DFT results

| Compound | Space group | Case | Method | Incompressibility [GPa] | lab value |
|---|---|---|---|---|---|
| AlN | F-43m | - | PBEsol+D3(BJ) | 208 | AlN (P63mc): bulk modulus = 201 GPa |
| Sc4GaN5 | C2/m | - | PET-OMat-S (machine-learned potential) | 192 | - |
| ZrCoP | F-43m | - | PBE | 167 | - |
| w-BN | - | - | PET-MAD-S 1.6+D3(BJ) (machine-learned potential) | 369 | bulk modulus = 400 GPa (wurtzite, 300 K) |
| HfSn5N8 | F-43m | - | PET-OMAD-S (machine-learned potential) | 184 | - |
| TaAs | P6_3mc | - | SevenNet-l3i5 (machine-learned potential) | 161 | - |
| 1T-PtTe2 | - | - | LDA | 73 | - |
| Mg4GeSiO8 | F-43m | - | PBEsol | 174 | - |
| ThFeSe3 | Cmcm | - | SevenNet-l3i5 (machine-learned potential) | 107 | - |
| Mg7Zr | Fm-3m | - | EAM (force field) | 52 | - |
| NbTa5C6 | P-3m1 | - | PET-OMAD-S (machine-learned potential) | 301 | - |
| V4Ni4GaSi3 | P-43m | - | MACE-MPA-0 (machine-learned potential) | 152 | - |
| NbMoRuCo | Pmmm | - | MACE-MPA-0 (machine-learned potential) | 225 | - |
| MoFe2Al | Fm-3m | on the lattice of CrFe2Al | SevenNet-l3i5 (machine-learned potential) | 291 | - |
| Hf2ZrTiS8 | P2/m | - | PET-OMat-S+D3(BJ) (machine-learned potential) | 45 | - |
| Na2Ca3Te4 | P-43m | - | PET-OMAD-S (machine-learned potential) | 18 | - |